Calculated properties

compound  symmetry  method  average distance from the Si site to its 6 nearest neighbors [angstrom]
Ti3Mo3Si5  Cm, monoclinic  GGA-PBE  2.533
CdSiO3  Cm, monoclinic  GGA-PBEsol  1.955
H2CdSiO4  Pm  GGA-PBEsol  1.834